Simulation summary

When W2Co6AlCu3 (space group I4mm) is calculated with PET-OMat-S (machine-learned potential), the bulk modulus is 183 GPa. When Ti4TaCo5 (space group P4/mmm) is calculated with SevenNet-0 (machine-learned potential), the bulk modulus is 165 GPa.